Simulation summary

1. trigonal ordered Si₀.₅Ge₀.₂₅Sn₀.₂₅ in P3m1, (11-20)-oriented surface, 8.1 Å film, hydrogen-capped: r²SCAN electron affinity (EA) 3.2 eV
2. rhombohedral SnSb₂Te₄ in R-3m, sheet, 1 layer: LDA formation energy -0.1 eV atom⁻¹
3. trigonal SnSTe in P3m1, Bi_Te (site 2 of 2), 1 in 8: r2SCAN+D3(BJ) a 3.893 Å, unit-cell edge length c 12.66 Å, mean dopant–neighbour distance over the 3 closest atoms 2.932 Å, ΔV/V (per-atom volumes) 1.340 %
4. monoclinic BiSbSeTe₂ in P2/m, sheet, 1 layer: optB88-vdW ionization potential (IP) 5.3 eV
5. rhombohedral Ga₃Al₂As₂Sb₃ in R3m: PET-MAD-S 1.6 (machine-learned potential) cell volume per atom 26 A^3/atom
6. orthorhombic NbMoSe₄ in Pmmn, sheet, 2 layers: PBE+D3(BJ) mean distance to the closest neighbouring atom 2.549 Å, geometric thickness (center to center of the outermost atoms) 9.703 Å, average interlayer distance d 6.295 Å
7. orthorhombic CuInPI in I2₁2₁2₁: PBEsol a 5.729 Å, b lattice parameter 6.000 Å, unit-cell edge length c 12.15 Å
8. trigonal Al₆GaBAs₈ in P3m1: MACE-MPA-0 (machine-learned potential) (remark: doubtful: the cell and its end members may not have kept one structure) ΔH_mix relative to Al₃GaAs₄ (P3m1) and Al₃BAs₄ (P3m1) 8.091 meV per atom
9. B2 BeCo, (110)-oriented surface, 3.6 Å film: PBEsol work function Φ 4.9 eV
10. cubic YSn₃ in Pm-3m, (111)-oriented surface, 5.3 Å film: PBEsol (remark: doubtful: it includes the strain energy of another functional's geometry) surface energy σ 0.5 J/m²
11. trigonal PtS₂ in P-3m1, sheet, 1 layer: PBE+D3(BJ) ionization potential (IP) 6.3 eV
12. tetragonal SnP, (110)-oriented surface, 13.5 Å film: PET-MAD-S 1.6 (machine-learned potential) surface energy σ 0.5 J/m²
13. tetragonal IrPt₄ in I4/m, (001)-oriented surface, 5.9 Å film: MACE-MPA-0 (machine-learned potential) surface energy σ 2.0 J/m²
14. tetragonal YPaO₄ in I4₁/amd, (110)-oriented surface, 5.7 Å film: SevenNet-0 (machine-learned potential) surface energy σ 1.1 J/m²
15. orthorhombic Ta₂NbCN₂ in Amm2, (010)-oriented surface, 9.1 Å film: LDA average DOS within approximately ±0.2 eV of the Fermi level 0.525 states/eV per atom
16. Cu2Sb-type Fe₂As: LDA net magnetic moment μ 1.1 μB per atom